Computed values

Task: estimate the DFT (r2SCAN) result for AgInCr₄Se₈ in F4̄3m (at a temperature of 300 K).
Answer: third- to second-order force ratio F3/F2 in percent at classical thermal displacements 17, percent 4-phonon contribution to τ⁻¹ of heat-carrying phonons 8 and 100 × κC/(κP + κC) 3

Q: What does r2SCAN+U give for YBiFe₂O₆ in R3 (at a temperature of 300 K)?
A: The median free path of the heat carriers is 54 nm, the median speed of heat-carrying phonons is 2.7 km/s and the median relaxation time τ of the heat carriers is 16 ps.